At the GGA-PBEsol level, a two-dimensional (2D) nanosheet of WReS₄ shows a N(E) within ~0.2 eV of EF of 0.292 states/eV per atom.
At the SevenNet-l3i5 (machine-learned potential) level, LiBaLuTeO₆ in No. 216 shows a heat of formation of -2.04 eV per atom.
According to GGA-PBE, HCdSCl in No. 186 has a calculated direct gap Eg,dir of 2.473 eV.
According to DFT-LDA, MoAsBr in R3m has a V/N of 19.3 Å³/atom.
At the Stillinger-Weber (force field) level, ordered CdS₀.₅Se₀.₅ in No. 115 ((001) in-plane biaxial strain of +1.5%) (remark: without LO-TO splitting) shows a highest phonon wavenumber at q = 0 (without LO–TO splitting) of 366 1/cm.
According to PET-MAD-S 1.6 (machine-learned potential), Pt2Hg3Sn in R3m has a V/N of 22.5 Å³/atom.
As measured, HfSi (Pnma) has a formation enthalpy of -142.26 kJ/mol. At the r²SCAN level, HfSi in No. 225 (remark: doubtful: it includes the strain energy of another functional's geometry) shows a heat of formation of -0.60 eV per atom.
At the HSE level, ordered CdSe₀.₅Te₀.₅ in No. 156 ((0001) in-plane biaxial strain of +0.8%) shows a calculated bandgap energy of 1.16 eV.